Within r²SCAN, Ta2Mo2GeSi (P4mm) is found to have a formation energy of -0.26 eV/atom.
Within r²SCAN, AlLaNi$_{2}$As$_{2}$ (P$\bar{3}$m1, #164) is found to have a density of 7.144 g/cm³, a mean distance to the nearest neighbour of 2.556 Å, a lattice constant a of 4.055 Å, a lattice constant c of 7.069 Å and a mean distance from the Al site to its 12 nearest neighbours of 2.677 Å.
Within r²SCAN, InAl4As4Sb (R3m) is found to have a lowest optical phonon at the zone centre (negative if imaginary) of 40.88 cm⁻¹, a mean lattice thermal conductivity at 300 K of 26.46 W/(m K), a lattice thermal conductivity across the c axis at 300 K of 32.92 W/(m K) and a mean lattice thermal conductivity at 300 K with a single isotope of each element of 26.65 W/(m K).
KCdSbI5Br (P1) was studied in PBEsol, where its density equals 4.420 g/cm³, its mean distance to the nearest neighbour equals 2.936 Å, its lattice constant a equals 7.504 Å, its lattice constant b equals 7.506 Å, its lattice constant c equals 7.507 Å and its mean distance from the I site to its 2 nearest neighbours equals 2.986 Å.